First-principles data

According to optPBE-vdW, MoReS4 (Pm) has a calculated band-gap energy of 0.17 eV.
At the r²SCAN level, Mg2Au3Ag2Hg2 (Cm) shows a calculated band-gap energy of 0.00 eV.
According to vdW-DF-cx, ScHf2Zr3N6 (C2/m) has a calculated band-gap energy of 0.00 eV.
At the HSE level, a (10-10) slab of NiAuSn6 (R-3) (9.2 Å film) shows a calculated band-gap energy of 0.00 eV.